Computed values

crystal & symmetry & system & theory & remark & result \\
\hline
SrGe$_{2}$I$_{6}$ & #12 & two-dimensional structure, 2 layers & vdW-DF2 & - & valence band maximum below the vacuum level 6.4 eV \\
Nb3B4 & Immm & (100) surface, 7.8 Å film & HSE06 & doubtful: it includes the strain energy of another functional's geometry & surface energy per unit area 3.4 J/m² \\
Au$_{3}$In$_{5}$Sb & #44 & (010) surface plane, 13.9 Å film & PBEsol & - & vacuum work function 4.3 eV \\
ordered Ta$_{0.5}$Nb$_{0.5}$Te$_{4}$ & #89 & - & PBEsol & - & elastic Debye temperature θ$_{D}$ 184.2 K \\